First-principles data

1. monoclinic HfO2 (space group P21/c), vacancy of Hf next to a vacancy of O, charge -3, spin 1/2, on the O site with 3 Hf at a mean 2.08 Å, about C1 symmetry, nucleus: Hf with 6 O at 2.03 to 2.23 Å, with the most spin: HSE06 hybrid DFT (remark: hardly checked against measurements for such a metal; the orbital term is left out, and may be large; the isotropic part lacks core polarization) ¹⁷⁷Hf isotropic hyperfine parameter a_iso 257 MHz, dipolar ¹⁷⁷Hf hyperfine coupling constant T (A∥ = a_iso + 2T) 15.0 MHz